{"formula": "Ce2MoO6", "sg": "I-42m, No. 121", "xc": "rMS-RPBEl", "electronic density of states near the Fermi level (within about 0.2 eV) [states/eV per atom]": 0.951, "spin polarization around the Fermi energy [%]": 99.42, "maximum atom-resolved spin moment [μB]": 0.874}